DFT results

Formula, Case, Theory, Remark, Quadrupole coupling C_Q of ²H [MHz], Field-gradient asymmetry η
"amorphous mixed oxide of indium, gallium and zinc in the atomic proportions 2:1:2", "H atom (of a hydroxyl; nearest O at 1.000 and 1.70 Å; its O has Ga at 1.82 Å (which has 4 O), Zn at 1.99 Å (4 O)) at interstitial H (charge -1; as a hydroxyl; nearest metals Ga at 2.3 Å, Zn at 2.4 Å, In at 2.9 Å, Zn at 3.1 Å and In at 3.3 Å)", r2SCAN meta-GGA, "such values missed their lab check, which had only other elements; a learned potential made the glass; the structure isn't a minimum in HSE06; metals trap two of the electrons, and in HSE06 such forms are almost never as stable as charge +1; includes a lasting rearrangement of the glass", 0.193, 0.17
amorphous In-Ga oxide (In:Ga = 1:2), "H atom (neighbours Ga at 1.55 Å (which has 3 O); nearest O at 2.48 and 2.65 Å) at an O vacancy holding two H (charge 0; as two H on metals; the missing O was bonded to 2 Ga; nearest metals Ga at 1.7 Å, Ga at 1.9 Å, Ga at 2.6 Å, In at 3.4 Å and In at 3.5 Å)", r2SCAN meta-GGA, "such values missed their lab check, which had only other elements; a learned potential made the glass; includes a lasting rearrangement of the glass", 0.082, 0.10
non-crystalline Ga-Zn oxide of metal composition Ga:Zn = 2:1, "H atom (of a hydroxyl; nearest O at 0.998 and 1.78 Å; its O has Ga at 1.88 Å (which has 4 O), Ga at 1.89 Å (4 O)) at an O vacancy holding two H (charge +2; as one H on metal and a hydroxyl; the missing O was bonded to 2 Ga and 2 Zn; nearest metals Ga at 1.9 Å, Zn at 1.9 Å, Ga at 2.4 Å, Zn at 2.5 Å and Zn at 3.3 Å)", HSE06 on r2SCAN geometries, "such values missed their lab check, which had only other elements; a learned potential made the glass", 0.200, 0.10
"amorphous mixed oxide of indium, gallium and zinc in the atomic proportions 3:1:1", "H atom (of a hydroxyl; nearest O at 0.984 and 1.82 Å; its O has Ga at 2.07 Å (which has 5 O), Ga at 2.23 Å (6 O), In at 2.26 Å (6 O)) at interstitial H (charge -1; as a hydroxyl; nearest metals Ga at 2.5 Å, In at 2.7 Å, Ga at 2.7 Å, In at 2.9 Å and Ga at 3.1 Å)", LAK on r2SCAN geometries, "such values missed their lab check, which had only other elements; a learned potential made the glass; it may ionize in a larger cell; metals trap two of the electrons, and in HSE06 such forms are almost never as stable as charge +1; includes a lasting rearrangement of the glass", 0.234, 0.02
non-crystalline Ga-Zn oxide of metal composition Ga:Zn = 5:1, "H atom (neighbours Ga at 1.71 Å (which has 4 O), Zn at 1.74 Å (4 O); nearest O at 2.56 and 2.57 Å) at interstitial H (charge -1; as H on metal; nearest metals Ga at 1.7 Å, Zn at 1.7 Å, Ga at 3.0 Å, Ga at 3.1 Å and Ga at 3.2 Å)", LAK on r2SCAN geometries, "such values missed their lab check, which had only other elements; a learned potential made the glass; usually not the lowest form at this charge; includes a lasting rearrangement of the glass", 0.071, 0.14
"amorphous mixed oxide of indium, gallium and zinc in the atomic proportions 1:3:6", "H atom (of a hydroxyl; nearest O at 0.975 and 2.40 Å; its O has Ga at 1.93 Å (which has 4 O), Ga at 1.98 Å (4 O)) at interstitial H (charge +1; as a hydroxyl; nearest metals Ga at 2.4 Å, Ga at 2.5 Å, Zn at 2.8 Å, In at 3.4 Å and Zn at 3.5 Å)", HSE06 on r2SCAN geometries, "such values missed their lab check, which had only other elements; a learned potential made the glass", 0.271, 0.09
amorphous In-Zn oxide (In:Zn = 5:1), "H atom (of a hydroxyl; nearest O at 0.984 and 1.82 Å; its O has In at 2.19 Å (which has 5 O), In at 2.22 Å (6 O), In at 2.44 Å (6 O)) at interstitial H (charge -1; as a hydroxyl; nearest metals In at 2.5 Å, In at 2.6 Å, In at 2.6 Å, In at 2.8 Å and In at 2.9 Å)", HSE06 on r2SCAN geometries, "such values missed their lab check, which had only other elements; a learned potential made the glass; it may ionize in a larger cell; metals trap two of the electrons, and in HSE06 such forms are almost never as stable as charge +1", 0.241, 0.07
"amorphous mixed oxide of indium, gallium and zinc in the atomic proportions 2:3:1", "H atom (of a hydroxyl; nearest O at 0.977 and 2.03 Å; its O has In at 2.11 Å (which has 5 O), In at 2.46 Å (6 O), In at 2.51 Å (5 O)) at interstitial H (charge -1; as a hydroxyl; nearest metals In at 2.6 Å, Ga at 2.8 Å, In at 2.9 Å, Ga at 3.0 Å and In at 3.1 Å)", LAK on r2SCAN geometries, "such values missed their lab check, which had only other elements; a learned potential made the glass; metals trap two of the electrons, and in HSE06 such forms are almost never as stable as charge +1; includes a lasting rearrangement of the glass", 0.261, 0.06
non-crystalline In-Ga oxide of metal composition In:Ga = 1:1, "H atom (of a hydroxyl; nearest O at 0.972 and 2.14 Å; its O has In at 2.12 Å (which has 6 O), In at 2.12 Å (5 O), In at 2.64 Å (6 O); H at 1.87 Å) at two interstitial H from a split H2 (charge 0; as one H on metal and a hydroxyl; the metals nearest to either H are In at 1.8 Å, Ga at 2.3 Å, In at 2.7 Å, In at 2.7 Å and In at 2.8 Å)", r2SCAN meta-GGA, "such values missed their lab check, which had only other elements; a learned potential made the glass", 0.275, 0.06
amorphous In-Ga-Zn oxide (In:Ga:Zn = 1:2:1), "H atom (neighbours Ga at 1.60 Å (which has 4 O), Zn at 2.09 Å (4 O); nearest O at 2.38 and 2.47 Å) at interstitial H (charge -1; as H on metal; nearest metals Ga at 1.6 Å, Zn at 2.1 Å, In at 2.8 Å, Zn at 3.0 Å and Zn at 3.2 Å)", LAK on r2SCAN geometries, "such values missed their lab check, which had only other elements; a learned potential made the glass; usually not the lowest form at this charge", 0.066, 0.28
low-density a-InGaZnO4 (ρ = 5.24 g/cm³), "H atom (of a hydroxyl; nearest O at 0.972 and 2.15 Å; its O has Zn at 1.90 Å (which has 4 O), In at 2.14 Å (5 O)) at interstitial H (charge +1; as a hydroxyl; nearest metals Zn at 2.5 Å, In at 2.7 Å, Zn at 3.0 Å, Zn at 3.1 Å and Ga at 3.4 Å)", HSE06 on r2SCAN geometries, "such values missed their lab check, which had only other elements; a learned potential made the glass; includes a lasting rearrangement of the glass", 0.278, 0.09
non-crystalline Ga-Zn oxide of metal composition Ga:Zn = 1:1, "H atom (neighbours Ga at 1.59 Å (which has 3 O), Zn at 2.17 Å (3 O); nearest O at 2.80 and 2.81 Å) at an O vacancy holding one H (charge +1; as H on metal; the missing O was bonded to 1 Ga and 3 Zn; nearest metals Ga at 1.9 Å, Zn at 2.1 Å, Zn at 2.7 Å, Ga at 2.8 Å and Zn at 3.1 Å)", HSE06 on r2SCAN geometries, "such values missed their lab check, which had only other elements; a learned potential made the glass", 0.068, 0.14